DFT results

Compound; Symmetry; Functional; Percentage of the positive CTE contribution offset by negative-Grüneisen modes at 300 K (r2SCAN) [%]
BaCuSF; P4/nmm; r2SCAN meta-GGA; 0.00
K2Al2O(OH)6; Aea2; r2SCAN meta-GGA; 0.00